First-principles data

Task: estimate the r2SCAN result for C3U2W (R-3m, no. 166).
Answer: formation energy per atom -0.26 eV/atom

Task: estimate the HSE06 result for Ba9Hf7O21(OH)4 (P1).
Answer: formation energy per atom -3.08 eV/atom

Q: What does PBE give for CaH6MnY (F-43m, no. 216)?
A: The formation energy per atom is -0.54 eV/atom.

Task: estimate the PBE0 result for C2Na2O4 (Immm, no. 71).
Answer: formation energy per atom -1.57 eV/atom
In the lab, C2Na2O4 (P21/c) shows a formation enthalpy of -1318 kJ/mol, or -1.7075 eV/atom (298 K).

Task: estimate the r2SCAN result for Cl4S (I-43m, no. 217).
Answer: formation energy per atom -0.26 eV/atom

Task: estimate the r2SCAN result for W2Mn7B6 (P-421m).
Answer: formation energy per atom -0.34 eV/atom

Task: estimate the r2SCAN result for Li2FeO3 (C2).
Answer: formation energy per atom -1.89 eV/atom

Q: What does r²SCAN+rVV10 give for CoCuLuO5Sr (P4mm, no. 99)?
A: The formation energy per atom is -2.33 eV/atom.

Task: estimate the PBE result for ZrWC2 (R-3m) (no spin).
Answer: formation energy per atom -0.41 eV/atom

Task: estimate the PBE result for Nb5Ir3 (P63/mcm).
Answer: formation energy per atom -0.36 eV/atom

Q: What does PBE give for Cl4Li2Mg (I-4, no. 82)?
A: The formation energy per atom is -1.85 eV/atom.

Task: estimate the r2SCAN result for CsNiO2 (Cmcm).
Answer: formation energy per atom -1.30 eV/atom

Q: What does r²SCAN+rVV10 give for MnPdSn (F-43m, no. 216)?
A: The formation energy per atom is -0.36 eV/atom.

Task: estimate the r2SCAN result for AgFeMn2Se4 (I-42m, no. 121).
Answer: formation energy per atom -0.63 eV/atom

Task: estimate the r²SCAN+rVV10 result for HKO4Se (P21/c, no. 14).
Answer: formation energy per atom -1.21 eV/atom

Q: What does r2SCAN give for CsK2LiSn4 (Cmcm)?
A: The formation energy per atom is -0.39 eV/atom.